Simulation summary

BaFePuO6 in P-31c by r2SCAN+U => 5p orbital population per Ba atom (occupied states) 5.9, centre of gravity of the occupied Ba 5p states with respect to the top of the valence band -10.50 eV, 3d orbital population per Fe atom (occupied states) 5.6, centre of gravity of the occupied Fe 3d states with respect to the top of the valence band -5.61 eV, 6d orbital population per Pu atom (occupied states) 1.6, centre of gravity of the occupied Pu 6d states with respect to the top of the valence band -3.72 eV